Calculated properties

At the PBEsol on HSE06 geometries level, a nitrogen–hydrogen defect pair (N(O)–H(i)) in α-alumina [R-3c, #167] (charge +1, spin 1/2, about C1 symmetry, nucleus: Al with 5 O at 1.78 to 1.99 Å and 1 N at 2.22 Å, 2.22 Å from the atom with the most spin) (remark: the isotropic part lacks core polarization) shows an isotropic ²⁷Al hyperfine coupling a of -9.16 MHz and an axial ²⁷Al hyperfine coupling b (A∥ = a + 2b) of 2.08 MHz.

According to DD-PBE0 on HSE06 geometries, interstitial nitrogen (N(i)) in aluminum nitride (charge -2, spin 1/2, about Cs symmetry, nucleus: Al with 4 N at 1.75 to 1.92 Å, 1.75 Å from the atom with the most spin) (remark: this charge is never the stable one; the isotropic part lacks core polarization) has an isotropic ²⁷Al hyperfine coupling a of -16.8 MHz and an axial ²⁷Al hyperfine coupling b (A∥ = a + 2b) of 2.53 MHz.